First-principles data

r2SCAN+U gives the (021) face of Al4NiBeO8 (Cmc2_1) a surface energy of 1.85 J/m².

r²SCAN gives the (100) face of Al3Ni7La2 (P2/m) (spin-restricted) a surface energy of 1.53 J/m².